Computed values

BeLi2Si (F-43m, No. 216); mTASK; hole mass (harmonic mean over directions): 0.126 m_e
GaTlLi2Se4 (I-4, No. 82); SOGGA; hole mass (harmonic mean over directions): 0.491 m_e
Sr2AuP (Fm-3m); LDA (VWN); hole mass (harmonic mean over directions): 0.167 m_e
AuCs2I (Fm-3m, No. 225); GGA-PBEsol; hole mass (harmonic mean over directions): 1.003 m_e; shear modulus (Hill average): 7.17 GPa; Young's modulus (Hill average): 18.26 GPa; elastic constant C11: 23.46 GPa; elastic constant C12: 8.36 GPa